Q: What does PBEsol give for BaTh5P4 (space group P-3m1)?
A: The V/N is 28.5 A^3/atom.

Q: What does r²SCAN+U give for RbCrTiV2O8 (space group Cm)?
A: The V/N is 11.5 A^3/atom.

Q: What does HSE06 give for ZnSi6C6 (space group #164) (spin-restricted)?
A: The V/N is 11.1 A^3/atom.

Task: estimate the r2SCAN result for CaCu4P2 (space group #166).
Answer: V/N 14.7 A^3/atom